Simulation summary

| compound | symmetry | method | formation energy [eV/atom] |
|---|---|---|---|
| FeCoRu2Ga4 | I4mm | GGA-PBEsol | -0.27 |